ZnTi2N (P6_3/mmc); r2SCAN, with faces that a learned potential relaxed and DFT didn't; energy of formation of a 5 nm nanocrystal based on surface slabs optimised with an ML potential instead of DFT: -0.906 eV/atom
Ba2H3I (P-3m1), face: (0 0 1); r2SCAN, with faces that a learned potential relaxed and DFT didn't; energy of formation of a 5 nm nanocrystal based on surface slabs optimised with an ML potential instead of DFT: -0.970 eV/atom
Al2EuGe2 (P-3m1), face: (0 0 1); r2SCAN, with faces that a learned potential relaxed and DFT didn't; energy of formation of a 5 nm nanocrystal based on surface slabs optimised with an ML potential instead of DFT: -0.365 eV/atom
Y3CNF2 (R3m); r2SCAN, with faces that a learned potential relaxed and DFT didn't; energy of formation of a 5 nm nanocrystal based on surface slabs optimised with an ML potential instead of DFT: -2.332 eV/atom
K2MgCl4 (I4/mmm); r2SCAN+rVV10, with faces that a learned potential relaxed and DFT didn't; energy of formation of a 5 nm nanocrystal based on surface slabs optimised with an ML potential instead of DFT: -2.225 eV/atom
Cd (P-3m1), face: (0 0 1); r2SCAN+rVV10, with faces that a learned potential relaxed and DFT didn't; energy of formation of a 5 nm nanocrystal based on surface slabs optimised with an ML potential instead of DFT: 0.114 eV/atom
ZnEuAsF (R-3m); r2SCAN, with faces that a learned potential relaxed and DFT didn't; energy of formation of a 5 nm nanocrystal based on surface slabs optimised with an ML potential instead of DFT: -1.941 eV/atom
Ir5Mg2B2As (P4/mbm); r2SCAN, with faces that a learned potential relaxed and DFT didn't; energy of formation of a 5 nm nanocrystal based on surface slabs optimised with an ML potential instead of DFT: -0.255 eV/atom
α-AlCaF5 (C2/c); r2SCAN, with faces that a learned potential relaxed and DFT didn't; energy of formation of a 5 nm nanocrystal based on surface slabs optimised with an ML potential instead of DFT: -3.952 eV/atom
ZnSmPO (P4/nmm); r2SCAN, with faces that a learned potential relaxed and DFT didn't; energy of formation of a 5 nm nanocrystal based on surface slabs optimised with an ML potential instead of DFT: -1.896 eV/atom
CsNdTe4 (P4/nbm), face: (0 0 1); r2SCAN+rVV10, with faces that a learned potential relaxed and DFT didn't; energy of formation of a 5 nm nanocrystal based on surface slabs optimised with an ML potential instead of DFT: -1.036 eV/atom
BiLaSrTe (P4/mmm), face: (0 0 1); r2SCAN+rVV10, with faces that a learned potential relaxed and DFT didn't; energy of formation of a 5 nm nanocrystal based on surface slabs optimised with an ML potential instead of DFT: -1.456 eV/atom
NaSiCN3 (Pca2_1); r2SCAN, with faces that a learned potential relaxed and DFT didn't; energy of formation of a 5 nm nanocrystal based on surface slabs optimised with an ML potential instead of DFT: -0.635 eV/atom
YLaSiCl (P3m1), face: (0 0 1); PBE, with faces that a learned potential relaxed and DFT didn't; energy of formation of a 5 nm nanocrystal based on surface slabs optimised with an ML potential instead of DFT: -0.958 eV/atom
monoclinic EuO2H; r2SCAN, with faces that a learned potential relaxed and DFT didn't; energy of formation of a 5 nm nanocrystal based on surface slabs optimised with an ML potential instead of DFT: -2.335 eV/atom
TmNdS3 (Cmcm); r2SCAN, with faces that a learned potential relaxed and DFT didn't; energy of formation of a 5 nm nanocrystal based on surface slabs optimised with an ML potential instead of DFT: -2.258 eV/atom